Computed values

Task: estimate the PET-OMat-S (machine-learned potential) result for c-Zr3N4 (space group I-43d) (-2% biaxial strain parallel to (001)) (remark: without LO-TO splitting).
Answer: maximum zone-center phonon frequency (no LO-TO splitting) 660 1/cm

Task: estimate the PET-OMAD-S (machine-learned potential) result for tetragonal Ca4BaTe5 (space group I4/mmm).
Answer: arithmetic mean of the Voigt and Reuss shear moduli 22.33 GPa, aggregate Young's modulus Y (VRH) 55.78 GPa, elastic modulus C11 65.32 GPa, elastic modulus C12 34.44 GPa, elastic modulus C13 11.46 GPa and elastic modulus C33 88.01 GPa

Task: estimate the EAM (force field) result for tetragonal NiAg3 (space group P4/mmm).
Answer: elastic modulus C44 52.72 GPa, Poisson's ratio from the Hill-averaged bulk and shear moduli 0.353, isotropic aggregate VP 3.988 km/s, vt (polycrystal) 1.900 km/s and θD^el 253.1 K

Task: estimate the r²SCAN result for trigonal CaMg2S3 (space group P-3m1).
Answer: cell parameter a 3.792 Å, c-axis length 9.306 Å, crystal density 2.649 g/cm3 and mean distance to the closest neighbouring atom 2.654 Å

Q: What does r²SCAN+rVV10 give for trigonal LiMn3S4F2 (space group P-3m1) (+2% [11-20] uniaxial strain, lateral dimensions fixed)?
A: The mean distance to the closest neighbouring atom is 2.310 Å, the shortest S nearest-neighbour distance is 2.349 Å and the first-shell S bond distance (max.) is 2.597 Å.

Q: What does GGA-PBEsol give for Ag2CuSiS4 (space group I-4)?
A: The minimum optical phonon frequency ω_min at the Γ point (imaginary modes negative) is 44.28 1/cm, the ab-plane electron-phonon resistivity at 300 K is 126.5 micro-ohm cm, the 300 K lattice-scattering resistivity along c is 151.6 micro-ohm cm, the electron-phonon coupling constant λ is 0.652 and the mean free path of electrons at 300 K is 1.854 nm.

Q: What does r²SCAN give for tetragonal Fr2NaGaCl5F (space group I4mm) (shear strain of +5.4% between the [110] and [001] directions)?
A: The minimum optical phonon frequency ω_min at the Γ point (imaginary modes negative) is 25.55 1/cm, the average ε∞ is 2.828 and the directionally averaged long-wavelength refractive index is 1.682.

Q: What does GGA-PBEsol give for trigonal HfZr2SnC4 (space group P3m1) (remark: without LO-TO splitting)?
A: The maximum zone-center phonon frequency (no LO-TO splitting) is 663 1/cm.